Calculated properties

crystal & space group & system & theory & result \\
\hline
orthorhombic Nb$_2$AsP & Imm2, orthorhombic & shear strain of +4.5% between the [010] and [100] directions & PBEsol & mean nearest-neighbor separation 2.512 Å; minimum first-shell coordination distance d$_{min}$ of As 2.540 Å; maximum first-shell As–neighbour separation r$_{max}$ 2.639 Å \\
tetragonal K$_2$ZrWO$_6$ & P4/mmm, tetragonal & - & PET-MAD-S 1.6 (machine-learned potential) & softest optical mode frequency at q = 0 (negative if unstable) -247.2 cm-1 \\